DFT results

Compound	System	Method	Remark	Adsorption energy difference from the bare surface (positive if weaker) [eV]
adsorbed NH$_2$ on Mo(110) (cyclopentadienyl precoverage 2.3 nm⁻²)	supercell area of 1.75 nm²	optB88-vdW//rev-vdW-DF2	the same calculation in rev-vdW-DF2 missed its lab check on clean surfaces; the clean surface's cell may differ in width	0.12
atomic O adsorbed on Ru(0001) precovered with 1.3 dmbd per nm²	1.59 nm² cell, dmbd: 2,3-dimethylbutadiene	r2SCAN+rVV10//rev-vdW-DF2	the same calculation in rev-vdW-DF2 missed its lab check on clean surfaces; the clean surface's cell may differ in width	-0.05
additional Si adatom on Rh(111) already carrying 10.2 Si atoms/nm²	supercell area of 1.57 nm²	r2SCAN+rVV10//rev-vdW-DF2	the same calculation in rev-vdW-DF2 missed its lab check on clean surfaces; the surface itself rearranges; an adsorbed state may be short-lived; the slab's lower magnetic state isn't used; the clean surface's cell may differ in width	0.80
Ir(MeCp)(chd) adsorbed on Ir(111) precovered with 1.2 (MeCp) per nm²	1.61 nm² cell, chd: 1,3-cyclohexadiene	optB88-vdW//rev-vdW-DF2	the same calculation in rev-vdW-DF2 missed its lab check on clean surfaces; it binds differently on the clean surface	0.13
Ni(dmap)2 adsorbed on Ni/Si-terminated NiSi(111) precovered with 2.6 Si per nm²	1.54 nm² cell, dmap: 1-dimethylamino-2-propoxide	RPBE//rev-vdW-DF2	the same calculation in rev-vdW-DF2 missed its lab check on clean surfaces; an adsorbed state may be short-lived; it binds differently on the clean surface	0.10
Cu(acac) adsorbed on Al-terminated θ-CuAl2(001) precovered with 10.9 O per nm²	1.83 nm² cell, acac: acetylacetonate	optB88-vdW//rev-vdW-DF2	the same calculation in rev-vdW-DF2 missed its lab check on clean surfaces; the surface itself rearranges; a bond is so stretched that an adsorbate may be little more than its pieces; the layer rearranges into a higher form than its reference, and a lower one may exist; an adsorbed state may be short-lived; the layer has a lower arrangement that the search missed; the clean surface's cell may differ in width	-0.13